Computed values

| formula | system | method | remark | minimum Ge–S distance for 5-fold coordinated Ge [angstrom] | longest Ge–S bond length (5-fold coordinated Ge) [angstrom] |
|---|---|---|---|---|---|
| single layer of SnS-type GeS | at +2% strain along the armchair axis with the other axis held, uniform polarization reversal at fixed lattice, at the transition state | r²SCAN+rVV10 | not checked against measurements | 2.32 | 3.45 |